{"formula": "Pnnm RuSb2(010) on P63/mmc MoSe2(0001)", "xc": "r2SCAN+rVV10", "work of separation [J/m²]": 0.350, "shortest distance across [Å]": 3.52, "interface dipole [eV]": -0.0449}